crystal & space group & theory & result \\
\hline
LaBeB3O7 & Pc & DFT-HSE06 & computed smallest direct band-gap energy E_g,dir 7.55 eV; computed band-gap energy (incl. SOC) 7.35 eV; D_calc 4.79 g cm⁻³; energy relative to the most stable decomposition products -9 meV per atom \\
2H-S2V & - & DFT-HSE06 & computed smallest direct band-gap energy E_g,dir 0.88 eV \\
Li2ZnSiTe2Se2 & Pc & DFT-HSE06 & computed smallest direct band-gap energy E_g,dir 2.44 eV; computed band-gap energy (incl. SOC) 2.30 eV \\
Na2O8P2Sn & P-3, trigonal & DFT-HSE06 & computed smallest direct band-gap energy E_g,dir 5.98 eV; computed band-gap energy (incl. SOC) 5.82 eV \\
BaAcSiO3N & P21/c & DFT-HSE06 & computed smallest direct band-gap energy E_g,dir 4.21 eV \\
AlI12LiZr6 & R-3, rhombohedral & DFT-HSE06 & computed smallest direct band-gap energy E_g,dir 0.52 eV \\
Cs2SnTeS4 & I4/mcm & DFT-HSE06 & computed smallest direct band-gap energy E_g,dir 2.41 eV \\
Br2O3Pb4 & Ccce, orthorhombic & HSE06+D3 & computed smallest direct band-gap energy E_g,dir 2.24 eV; computed band-gap energy (incl. SOC) 2.14 eV; D_calc 8.35 g cm⁻³; energy relative to the most stable decomposition products 13 meV per atom \\